Computed values

1. gas-phase dissociative electron attachment e⁻ + AsH2Ph → AsHPh⁻ + H: ωB97M-V//ωB97X-D3(BJ) (remark: not checked against measurements) thermochemical threshold energy at 0 K 1.57 eV
2. gas-phase dissociative electron attachment e⁻ + InH2(OEt) → InH2 + OEt⁻: ωB97M-V//ωB97X-D3(BJ) (remark: not checked against measurements) thermochemical threshold energy at 0 K 1.74 eV